NiMnTi2O6 [R3, rhombohedral] was studied in classical Monte Carlo in a field (on HSE06's couplings and r²SCAN+U's moments), where its volumetric ΔS_max magnitude (0–5 T) equals 41 mJ/(cm³ K) and its peak magnitude of ΔSM for μ₀ΔH = 5 T equals 8.4 J/(kg K).